Calculations on orthorhombic ordered GeTe0.8S0.2(010) (Imm2) (terminated by GeTe over Te) with r2SCAN+rVV10 yield a calculated gap at face of 0.32 eV.
Calculations on a magnesium-on-molybdenum antisite in double perovskite MoMgBa2O6 with HSE06 hybrid DFT (remark: further charges may be stable) yield a transition level above valence band (+1/0) of 0.54 eV, a transition level below conduction band (+1/0) of 2.92 eV, a transition level above valence band (0/-1) of 1.23 eV, a transition level below conduction band (0/-1) of 2.23 eV, a transition level above valence band (-1/-3) of 1.52 eV and a transition level below conduction band (-1/-3) of 1.94 eV.